Simulation summary

Formula  Symmetry  Theory  Energy relative to the composition-weighted average of CaF<sub>2</sub> and CaH<sub>2</sub> in their Pnma forms [meV/atom]
CaHF  Pmc2<sub>1</sub>, No. 26  hybrid DFT (HSE06)  27.89